Simulation summary

chalcopyrite AIS by AFQMC on cohesion (with the RPA's size correction) -> cohesive energy by AFQMC 3.46 eV per atom, share of the cohesive energy that comes from correlation 43.3 %
SrZn2P2 (strontium zinc phosphide) in P-3m1, trigonal by AFQMC on cohesion (with the RPA's size correction) -> cohesive energy by AFQMC 3.11 eV per atom, share of the cohesive energy that comes from correlation 47 %
Li2HgSnTe4 (lithium mercury tin telluride) in I-42m, tetragonal by AFQMC on cohesion (with the RPA's size correction) -> cohesive energy by AFQMC 2.66 eV per atom, share of the cohesive energy that comes from correlation 46 %
SrCa2P2O8 in R-3m, rhombohedral by AFQMC on cohesion (with the RPA's size correction) -> cohesive energy by AFQMC 5.78 eV per atom, share of the cohesive energy that comes from correlation 33.8 %
KInO2 (potassium indium oxide) in R-3m, rhombohedral by AFQMC on cohesion (with the RPA's size correction) -> cohesive energy by AFQMC 4.10 eV per atom, share of the cohesive energy that comes from correlation 46 %
Ba2HCl2F in P4/nmm, tetragonal by AFQMC on cohesion (with the RPA's size correction) -> cohesive energy by AFQMC 4.35 eV per atom, share of the cohesive energy that comes from correlation 23 %
Ga2MgSe2S2 in R-3m, rhombohedral by AFQMC on cohesion (with the RPA's size correction) -> cohesive energy by AFQMC 3.746 eV per atom, share of the cohesive energy that comes from correlation 38 %
Ca2NF (calcium nitride fluoride) in R-3m, rhombohedral by AFQMC on cohesion (with the RPA's size correction) -> cohesive energy by AFQMC 4.499 eV per atom, share of the cohesive energy that comes from correlation 37 %
alpha-aluminium oxide by AFQMC on cohesion (with the RPA's size correction) -> cohesive energy by AFQMC 6.469 eV per atom, share of the cohesive energy that comes from correlation 30 % [expt.: cohesive energy 6.38 eV per atom (rhombohedral, atomization enthalpy at 298 K, thermochemical cycle)]
ZnBaPF in P4/nmm, tetragonal by AFQMC on cohesion (with the RPA's size correction) -> cohesive energy by AFQMC 3.94 eV per atom, share of the cohesive energy that comes from correlation 35 %
Bi2O3 (bismuth trioxide) in P-3m1, trigonal by AFQMC on cohesion (with the RPA's size correction) -> cohesive energy by AFQMC 3.87 eV per atom, share of the cohesive energy that comes from correlation 74.5 % [expt.: Bi2O3 (P21/c): cohesive energy 1735.6 kJ/mol (298.15 K, enthalpy of atomisation at 298 K)]
Li2SnN2 (lithium tin nitride) in P-3m1, trigonal by AFQMC on cohesion (with the RPA's size correction) -> cohesive energy by AFQMC 3.66 eV per atom, share of the cohesive energy that comes from correlation 54 %
InMg2SbO6 in R3, rhombohedral by AFQMC on cohesion (with the RPA's size correction) -> cohesive energy by AFQMC 4.763 eV per atom, share of the cohesive energy that comes from correlation 41 %
Sn3S4 in C2/m by AFQMC on cohesion (with the RPA's size correction) -> cohesive energy by AFQMC 3.677 eV per atom, share of the cohesive energy that comes from correlation 52 %
ZnGaPS in R3m by AFQMC on cohesion (with the RPA's size correction) -> cohesive energy by AFQMC 3.462 eV per atom, share of the cohesive energy that comes from correlation 42 %
wurtsalt ZrZnN2 by AFQMC on cohesion (with the RPA's size correction) -> cohesive energy by AFQMC 5.442 eV per atom, share of the cohesive energy that comes from correlation 44 %
cubic potassium metaaluminate by AFQMC on cohesion (with the RPA's size correction) -> cohesive energy by AFQMC 5.26 eV per atom, share of the cohesive energy that comes from correlation 31 %
Sc4C3 in I-43d by AFQMC on cohesion (with the RPA's size correction) -> cohesive energy by AFQMC 6.056 eV per atom, share of the cohesive energy that comes from correlation 40 %
zincblende cuprous chloride by AFQMC on cohesion (with the RPA's size correction) -> cohesive energy by AFQMC 3.16 eV per atom, share of the cohesive energy that comes from correlation 40 % [expt.: cohesive energy 144.4 kcal/mol (298 K)]
PbHg2O4 (lead mercury oxide) in C2/m, monoclinic by AFQMC on cohesion (with the RPA's size correction) -> cohesive energy by AFQMC 2.86 eV per atom, share of the cohesive energy that comes from correlation 74.2 %
CaMg2As2 in P-3m1 by AFQMC on cohesion (with the RPA's size correction) -> cohesive energy by AFQMC 3.28 eV per atom, share of the cohesive energy that comes from correlation 38 %
SrMg2N2 (strontium magnesium nitride) in P-3m1, trigonal by AFQMC on cohesion (with the RPA's size correction) -> cohesive energy by AFQMC 3.77 eV per atom, share of the cohesive energy that comes from correlation 48 %
AlN (aluminium nitride) by AFQMC on cohesion (with the RPA's size correction) -> cohesive energy by AFQMC 5.84 eV per atom, share of the cohesive energy that comes from correlation 33.9 % [expt.: cohesive energy 5.76 eV per atom (heats of formation)]
AlCdSbSe in R3m, rhombohedral by AFQMC on cohesion (with the RPA's size correction) -> cohesive energy by AFQMC 3.064 eV per atom, share of the cohesive energy that comes from correlation 43 %
CdI2-type zirconium(IV) selenide by AFQMC on cohesion (with the RPA's size correction) -> cohesive energy by AFQMC 5.39 eV per atom, share of the cohesive energy that comes from correlation 39 % [expt.: cohesive energy 5.09 eV per atom (heats of formation)]
gamma-magnesium orthogermanate by AFQMC on cohesion (with the RPA's size correction) -> cohesive energy by AFQMC 5.246 eV per atom, share of the cohesive energy that comes from correlation 35 %
ZnBeSe2 (zinc beryllium selenide) in I-42d, tetragonal by AFQMC on cohesion (with the RPA's size correction) -> cohesive energy by AFQMC 3.465 eV per atom, share of the cohesive energy that comes from correlation 34 %
delafossite copper(I) gallium oxide in R-3m, rhombohedral by AFQMC on cohesion (with the RPA's size correction) -> cohesive energy by AFQMC 4.602 eV per atom, share of the cohesive energy that comes from correlation 45 %
Ba2OTe in P4/nmm, tetragonal by AFQMC on cohesion (with the RPA's size correction) -> cohesive energy by AFQMC 4.66 eV per atom, share of the cohesive energy that comes from correlation 34 %
AlBaSi5O2N7 in P1, triclinic by AFQMC on cohesion (with the RPA's size correction) -> cohesive energy by AFQMC 6.07 eV per atom, share of the cohesive energy that comes from correlation 34.5 %
ZnBe3Se4 (zinc beryllium selenide) in P-43m, cubic by AFQMC on cohesion (with the RPA's size correction) -> cohesive energy by AFQMC 3.738 eV per atom, share of the cohesive energy that comes from correlation 31 %
zircon-type ScPO4 in I41/amd by AFQMC on cohesion (with the RPA's size correction) -> cohesive energy by AFQMC 6.279 eV per atom, share of the cohesive energy that comes from correlation 34 %